Computed values

Calculations on a regular Si-O bond near the interface of SiO2 on relaxed Si0.25Ge0.75(001) (0.4 Å into the Si0.25Ge0.75 from interface 1, total charge 0, reaction: Si-O + H2 → Si-H + H-O) with r2SCAN+rVV10 (remark: one path at one site in one model; not checked against measurements) yield an energy of the initial state relative to the neutral site alone and H2 in the gas of 0.01 eV and an energy of the transition state relative to the neutral site alone and H2 in the gas of 2.22 eV.
Calculations on a regular Hf-O bond near the interface of HfO2 on In-terminated InAs(001) (3.2 Å into the amorphous HfO2 from interface 1, the upper cation-terminated (001) face of InAs against HfO2, total charge 0, reaction: among the atoms of Hf-O + H2, a step that breaks In-O, In-O, O-Hf, O-Hf, Hf-O and H-H and forms In-O, In-H, O-Hf, O-H, O-Hf, Hf-O and Hf-O) with HISS (remark: one path at one site in one model; not checked against measurements) yield an energy of the initial state relative to the neutral site alone and H2 in the gas of 0.36 eV and an energy of the final state relative to the neutral site alone and H2 in the gas of 0.77 eV.
With DFT-r2SCAN, we obtain for a normal Si–O bond near the SiO2/SiC interface on the polar faces of the 4H polytype, in interface model 3 (0.2 Å into the amorphous SiO2 from interface 1, the Si face, (0001), of 4H-SiC against SiO2, total charge 0, reaction: Si-O + H2 → Si-H + H-O) (remark: one path at one site in one model; not checked against measurements) an energy of the initial state relative to the neutral site alone and H2 in the gas of 0.05 eV, an energy of the transition state relative to the neutral site alone and H2 in the gas of 2.12 eV and an energy of the final state relative to the neutral site alone and H2 in the gas of 0.26 eV.